Simulation summary

[PBEsol] WMoSi4 (Imma), Ga substituting for Si (next to 3 Mo, 5 Si and 2 W), 1 in 24: a-axis lattice constant = 4.520 Å, b-axis lattice constant = 7.853 Å, lattice parameter c = 9.043 Å, avg. dopant–NN distance (10 neighbors) = 2.636 Å, relative change in mean atomic volume = 0.450 %
[PBEsol] BaSrTi2O6 (R3m): a-axis lattice constant = 5.573 Å, lattice parameter c = 13.68 Å
[PBEsol] Ge3Si3N8 (P-6), In substituting for Ge, 1 in 6: a-axis lattice constant = 7.957 Å, lattice parameter c = 3.023 Å, avg. dopant–NN distance (4 neighbors) = 2.033 Å, relative change in mean atomic volume = 3.394 %
[r2SCAN] SrH2 (strontium dihydride) (Fm-3m): a-axis lattice constant = 5.860 Å, crystal density = 2.959 g/cm³, ⟨dNN⟩ = 2.537 Å, average nearest-neighbor distance around H (CN = 4) = 2.537 Å [experimental value: SrH2 (orthorhombic, Pnma): density 3.26 g/cm³]
[PBEsol] HgS3Zr (R-3c): a-axis lattice constant = 6.594 Å, lattice parameter c = 17.65 Å, crystal density = 5.816 g/cm³, ⟨dNN⟩ = 2.487 Å, average nearest-neighbor distance around Hg (CN = 3) = 2.473 Å
[PBEsol] ordered Sn0.125Si0.375Ge0.5 (Amm2), Sb at the Ge position (next to 2 Si and 2 Sn), biaxial ε∥ = +2.4% on (001), 12.5% Sb: a-axis lattice constant = 4.105 Å, b-axis lattice constant = 8.238 Å, lattice parameter c = 11.34 Å, avg. dopant–NN distance (4 neighbors) = 2.669 Å, relative change in mean atomic volume = 1.919 %
[PBE] ordered PtNiGe0.5Si1.5 (P4mm), Co at the Si position (next to 4 Ge, 5 Ni and 1 Pt), -2% biaxial strain in the (001) plane, 1/12 doping: a-axis lattice constant = 3.291 Å, lattice parameter c = 10.05 Å, avg. dopant–NN distance (10 neighbors) = 2.624 Å, relative change in mean atomic volume = 0.490 %
[PBEsol] CSi3Sn2 (Imm2): a-axis lattice constant = 3.725 Å, b-axis lattice constant = 11.79 Å, lattice parameter c = 5.494 Å, crystal density = 4.593 g/cm³, ⟨dNN⟩ = 2.205 Å, min. internuclear distance = 2.065 Å
[PBEsol] zinc-blende InP (F-43m): a-axis lattice constant = 5.878 Å, crystal density = 4.768 g/cm³, ⟨dNN⟩ = 2.545 Å, average nearest-neighbor distance around P (CN = 4) = 2.545 Å [experimental value: a = 5.869 Å (cubic), density 4787 kg/m³, or 4.787 g/cm³ (cubic -43m)]
[r2SCAN] NbO5Ta (Pm): a-axis lattice constant = 3.839 Å, b-axis lattice constant = 3.853 Å, lattice parameter c = 6.791 Å
[PBEsol] Sc2S3 (scandium sesquisulfide) (Fddd): a-axis lattice constant = 7.327 Å, b-axis lattice constant = 10.28 Å, lattice parameter c = 21.84 Å
[PBEsol] CaHg (Cmmm), In at the Hg position, +1% biaxial strain in the (110) plane, 1/16 doping: a-axis lattice constant = 5.239 Å, b-axis lattice constant = 5.312 Å, lattice parameter c = 3.756 Å, avg. dopant–NN distance (8 neighbors) = 3.277 Å, relative change in mean atomic volume = 0.210 %
[r2SCAN+D3(BJ)] Se4SnTi (P3m1), As at the Se position (site 3 of 4), 1 out of 16: a-axis lattice constant = 3.704 Å, lattice parameter c = 12.17 Å, avg. dopant–NN distance (3 neighbors) = 2.557 Å, relative change in mean atomic volume = -1.268 %
[PBE] Sc2InN3 (C2/m): a-axis lattice constant = 5.622 Å, b-axis lattice constant = 9.731 Å, lattice parameter c = 5.592 Å, crystal density = 5.689 g/cm³, ⟨dNN⟩ = 2.255 Å, β (conventional cell) = 109.7 °
[PBE+D3(BJ)] ordered MoSe1.5Te0.5 (P3m1): a-axis lattice constant = 3.331 Å, lattice parameter c = 12.97 Å
[PBE+D3(BJ)] W4Se7Te (P3m1), Bi substituting for Se (site 2 of 7), 1 in 21: a-axis lattice constant = 3.304 Å, lattice parameter c = 26.17 Å, avg. dopant–NN distance (3 neighbors) = 2.875 Å, relative change in mean atomic volume = 1.148 %